Calculated properties

BLYP predicts that cubic GaAu2 in Fm-3m has a lowest q = 0 optical phonon frequency ν_opt (minus sign if imaginary) of 79.20 cm⁻¹.

PBEsol gives tetragonal Au2Hf in I4/mmm (at 9 GPa) a lowest q = 0 optical phonon frequency ν_opt (minus sign if imaginary) of 113.6 cm⁻¹.

PBEsol predicts that tetragonal Pb2NbTiAs2 in P4mm has a lowest q = 0 optical phonon frequency ν_opt (minus sign if imaginary) of -41.81 cm⁻¹.

MACE-MPA-0 (machine-learned potential) predicts that CsCaI3 in Cmcm has a lowest q = 0 optical phonon frequency ν_opt (minus sign if imaginary) of 29.24 cm⁻¹.

PET-OMat-S (machine-learned potential) predicts that tetragonal Al2Cu2PtIrHf2 in P-4m2 has a lowest q = 0 optical phonon frequency ν_opt (minus sign if imaginary) of 19.78 cm⁻¹.

r²SCAN predicts that TaCu3 in P-6m2 has a lowest q = 0 optical phonon frequency ν_opt (minus sign if imaginary) of 70.22 cm⁻¹.

PET-MAD-S 1.6 (machine-learned potential) gives SrW2Se6 in C2/m a lowest q = 0 optical phonon frequency ν_opt (minus sign if imaginary) of 55.60 cm⁻¹.

rVV10 gives orthorhombic GaMn4V3 in Pmmm (remark: doubtful) a lowest q = 0 optical phonon frequency ν_opt (minus sign if imaginary) of 132.7 cm⁻¹.

AM05 predicts that trigonal Sn3SeTe2 in P-3m1 (+1% uniaxial strain along [0001], other dimensions held) has a lowest q = 0 optical phonon frequency ν_opt (minus sign if imaginary) of -26.42 cm⁻¹.

HISS gives tetragonal Rh2SrSiGe in P4/nmm a lowest q = 0 optical phonon frequency ν_opt (minus sign if imaginary) of 79.03 cm⁻¹.

rigid-ion Morse (force field) predicts that Sr3ZnO4 in Pm-3m has a lowest q = 0 optical phonon frequency ν_opt (minus sign if imaginary) of -238.0 cm⁻¹.

PET-OMat-S (machine-learned potential) predicts that tetragonal GaCuMn2N in P4/mmm (remark: not the ground state) has a lowest q = 0 optical phonon frequency ν_opt (minus sign if imaginary) of 88.79 cm⁻¹.

MACE-MPA-0 (machine-learned potential) gives hexagonal MoNiSb2 in P63/mmc a lowest q = 0 optical phonon frequency ν_opt (minus sign if imaginary) of 82.35 cm⁻¹.

r²SCAN predicts that tetragonal Ni3ZrSr2Sb4 in P-4m2 has a lowest q = 0 optical phonon frequency ν_opt (minus sign if imaginary) of 20.94 cm⁻¹.

PET-MAD-S 1.6 (machine-learned potential) predicts that trigonal Ga3In3P5As in P3m1 has a lowest q = 0 optical phonon frequency ν_opt (minus sign if imaginary) of 36.85 cm⁻¹.

MACE-MPA-0 (machine-learned potential) gives AlZrSc5Sn in Amm2 a lowest q = 0 optical phonon frequency ν_opt (minus sign if imaginary) of 100.0 cm⁻¹.

MACE-MPA-0 (machine-learned potential) gives cubic Ni2SiGe in Fm-3m (at 8 GPa) a lowest q = 0 optical phonon frequency ν_opt (minus sign if imaginary) of 118.9 cm⁻¹.

r²SCAN predicts that hexagonal CuLaGe in P-6m2 (+0.75% biaxial strain in the (0001) plane) has a lowest q = 0 optical phonon frequency ν_opt (minus sign if imaginary) of 105.2 cm⁻¹.

PET-OMat-S (machine-learned potential) gives hexagonal NbCsS2 in P-6m2 a lowest q = 0 optical phonon frequency ν_opt (minus sign if imaginary) of 70.04 cm⁻¹.

HISS predicts that Ba3BiAs4 in Immm has a lowest q = 0 optical phonon frequency ν_opt (minus sign if imaginary) of 22.98 cm⁻¹.

HSE06 gives monoclinic TaZr2C2 in C2/c a lowest q = 0 optical phonon frequency ν_opt (minus sign if imaginary) of 133.8 cm⁻¹.

PET-OMat-S (machine-learned potential) predicts that orthorhombic Ag2Cs4AsSb in Amm2 has a lowest q = 0 optical phonon frequency ν_opt (minus sign if imaginary) of 30.07 cm⁻¹.

HSE06 gives tetragonal Hf7Ta in I4/mmm a lowest q = 0 optical phonon frequency ν_opt (minus sign if imaginary) of -91.30 cm⁻¹.

HSE06 predicts that cubic Pt6Zr2B in Fm-3m has a lowest q = 0 optical phonon frequency ν_opt (minus sign if imaginary) of 31.69 cm⁻¹.

r²SCAN predicts that alpha-MnSO4 (-2.4% biaxial strain in the (001) plane) has a lowest q = 0 optical phonon frequency ν_opt (minus sign if imaginary) of 53.64 cm⁻¹.

rVV10 gives trigonal W4ZrSe10 in P-3m1 a lowest q = 0 optical phonon frequency ν_opt (minus sign if imaginary) of 13.81 cm⁻¹.

SevenNet-l3i5 (machine-learned potential) predicts that hexagonal GaZr4SiC2 in P-6m2 has a lowest q = 0 optical phonon frequency ν_opt (minus sign if imaginary) of 73.26 cm⁻¹.

PBEsol predicts that orthorhombic W3Zr2Nb3 in Immm has a lowest q = 0 optical phonon frequency ν_opt (minus sign if imaginary) of 81.52 cm⁻¹.

PET-OMat-S (machine-learned potential) predicts that Zr5NbC2As2 in Amm2 has a lowest q = 0 optical phonon frequency ν_opt (minus sign if imaginary) of 108.8 cm⁻¹.

PET-MAD-S 1.6+D3(BJ) (machine-learned potential) gives monoclinic C18H10Cl2N2O4 in P21/c (at 6 GPa) a lowest q = 0 optical phonon frequency ν_opt (minus sign if imaginary) of 60.32 cm⁻¹.

PBEsol gives orthorhombic LuCaSi2 in Amm2 a lowest q = 0 optical phonon frequency ν_opt (minus sign if imaginary) of 138.6 cm⁻¹.

MACE-MPA-0 (machine-learned potential) gives tetragonal Zr3C2 in P4/mbm a lowest q = 0 optical phonon frequency ν_opt (minus sign if imaginary) of 106.3 cm⁻¹.